At the r²SCAN level, an In atom (bonded to 5 O; 3.19 Å from the defect) (the higher in coupling of 2 such) at interstitial H (charge +1; as a hydroxyl; nearest metals In at 2.5 Å, In at 2.6 Å, In at 2.7 Å, In at 2.8 Å and In at 3.2 Å) in amorphous ternary oxide containing indium and zinc in a mole ratio of 5 to 1 (remark: such values missed their lab check, which had only other elements; a learned potential made the glass) shows a ¹¹⁵In C_Q of 297 MHz and an asymmetry ηQ of the quadrupole coupling tensor of 0.85.